tetragonal In$_{4}$BAs$_{5}$ (I-4)
functional: DFT-PBEsol
compression modulus: 65 GPa

monoclinic ordered K$_{0.5}$Na$_{0.5}$InI$_{2}$ (P2/m)
functional: DFT-r2SCAN
remark: doubtful
CBM effective mass: 0.40 m₀

hexagonal NiCo$_{2}$SiGe (P-6m2), at a pressure of 3 GPa
functional: DFT-HSE06
volume: 11.7 Å³ per atom

tetragonal ordered ZnSn$_{0.5}$Ge$_{0.5}$P$_{2}$ (I-4)
functional: MS-B86bl
calculated E$_{g}$^dir: 1.477 eV

monoclinic ordered Sc$_{2}$Hf$_{0.5}$Zr$_{0.5}$N$_{2}$ (C2/m)
functional: DFT-HSE06
volume: 14.0 Å³ per atom

cubic La$_{3}$YO (Pm-3m)
functional: DFT-HSE06
remark: without LO-TO splitting
highest phonon wavenumber at q = 0 (without LO–TO splitting): 262 cm^-1

hexagonal PtRh$_{5}$ (P-62m)
functional: MS2
calculated energy gap: 0.00 eV

triclinic Pt$_{2}$In (P-1)
functional: r2SCAN+SOC
average DOS within approximately ±0.4 eV of the Fermi level: 0.376 states/eV per atom